DFT results

Formula & Case & Theory & Remark & gas-phase electronic term ΔE‡_gas of the Gibbs energy of activation at 25 °C [kJ mol⁻¹] & Continuum solvation contribution to the Gibbs energy of activation at 25 °C [kJ mol⁻¹] & ZPE contribution to ΔG‡ at 25 °C [kJ mol⁻¹] & Thermal enthalpy contribution to the Gibbs free energy of activation at 25 °C [kJ mol⁻¹] & −TΔ‡S (25 °C) [kJ mol⁻¹] \\
\hline
the aqueous cleavage of the Ta-O bond of TaO(OH)2-OTaO(OH)2 (a cluster model of Ta2O5) by OH⁻ & 3 further explicit waters, etchant at 1 mol/L, hydrolysis & ωB97M-V/SMD//B3LYP-D4 & this method missed its lab check; the metal has fewer neighbors than in many solids, so may react far more easily than its film; the metal may hold too few waters; ωB97M-V's barriers on metals are below measured ones; forms with a further bridge, which can be much lower, were left out & 63.3 & 8.2 & 2.5 & -3.4 & 5.6 \\